With DFT-HSE06, we obtain for LaCuO3 (Pbcm, orthorhombic) a computed VBM–CBM gap of 2.4 eV.
Calculations on the (11-20) surface of ZnAlAsSe (R3m) (4.0 Å film) with DFT-HSE06 yield a computed VBM–CBM gap of 3.4 eV.
Calculations on ZrCd(110) surface (P4/nmm, tetragonal) (film 6.5 angstroms in thickness) with r2SCAN+rVV10 yield a computed VBM–CBM gap of 0.0 eV.
Calculations on In4AlPSb4 (Imm2) with DFT-HSE06 yield a computed VBM–CBM gap of 0.4 eV.